Calculated properties

We ran HSE06 ΔSCF on r2SCAN+rVV10 geometries on a C atom (bonded to 3 H and C; one of 8 alike) of intact adsorbed Ti(OiPr)4 on hydroxylated α-Al2O3 (0001) facet with bridge-bonded OH at a surface concentration of 15.3/nm² (surface concentration Γ = 0.73 nm⁻²) (remark: not checked against measurements) and found that its core-level C 1s binding-energy shift (relative to C bonded to 3 H and C in gaseous Ti(OiPr)4) is -0.60 eV.

When a C atom (in C5H13O2Si; bonded to 2 H and 2 C) of the adsorbed product of the step O-H* + Si(nPr)(OMe)3 → O-Si(nPr)(OMe)2* + MeOH on amorphous SiO2 surface with OH at an areal density of 4.1 nm⁻² (surface concentration Γ = 0.69 nm⁻²) is calculated with PBEsol ΔSCF on r2SCAN+rVV10 geometries (remark: not checked against measurements; one small patch, and a learned potential made the glass; the surface is metastable, as it has a lower form; the product may have lower forms), the core-level C 1s binding-energy shift (relative to C bonded to 2 H and 2 C in gaseous Si(nPr)(OMe)3) is 0.23 eV.

When a C atom (bonded to H and 2 C; one of 5 alike) of intact adsorbed benzaldehyde on Mo(110)-(2×1)-O (θ = 1/2, 3-fold hollow sites) (surface concentration Γ = 0.89 nm⁻²) is calculated with r2SCAN ΔSCF on r2SCAN+rVV10 geometries (remark: not checked against measurements), the core-level C 1s binding-energy shift (relative to C bonded to H and 2 C in gaseous benzaldehyde, 1.38 and 1.39 Å from its heavy neighbours, after adding the adsorbate-free surface's work function) is -1.74 eV, the initial-state part of the C 1s shift (relative to C bonded to H and 2 C in gaseous benzaldehyde, 1.38 and 1.39 Å from its heavy neighbours, after adding the adsorbate-free surface's work function) is 0.22 eV and the final-state (screening) part of the C 1s shift (relative to C bonded to H and 2 C in gaseous benzaldehyde, 1.38 and 1.39 Å from its heavy neighbours, after adding the adsorbate-free surface's work function) is -1.96 eV.

When a C atom (bonded to 2 H and 2 C; 2.9 Å above the adsorbate-free surface's top heavy atom) of intact adsorbed butanal on bare (100) face of TiN (surface concentration Γ = 0.86 nm⁻²) is calculated with PBEsol ΔSCF on r2SCAN+rVV10 geometries (remark: not checked against measurements; the hole is probably overscreened in this small cell), the core-level C 1s binding-energy shift (relative to C bonded to 2 H and 2 C in gaseous butanal, 1.52 and 1.52 Å from its heavy neighbours, after adding the adsorbate-free surface's work function) is -2.58 eV.